Computed values

Cu1 Te1 Tl1 (P-6m2) by r2SCAN+rVV10 → interband ε2 (3 eV) 23, interband ε2 (5 eV) 9.2
Ag2 Ge1 Sb1 Se4 (Pmn2_1) by r2SCAN+rVV10 → band centre from the Fermi level (filled shells, Sb 5s) -9.07 eV, electrons per atom (filled shells, Sb 5p) 2.6, electrons per atom (filled shells, Se 4p) 4.5, band centre from the Fermi level (filled shells, Se 4p) -3.27 eV
CuTi3V2(PO4)6 (P1) by r2SCAN+U → gap slope with pressure 1.7 meV/GPa, theoretical gap slope with log volume -0.23 eV, theoretical least direct gap slope with log volume -0.26 eV, log moment slope with log volume 0.08, hydrostatic bulk modulus 133 GPa
In1 Mo1 Zr6 (R-3) by r²SCAN → bulk modulus 98 GPa